According to HSEsol, β-silicon carbide has a static dielectric constant of 9.6. When it is measured, the static permittivity is 9.7 (3C, 300 K).

At the vdW-DF2 level, malayaite (CaSnSiO5) shows a formation energy of -2.69 eV/atom.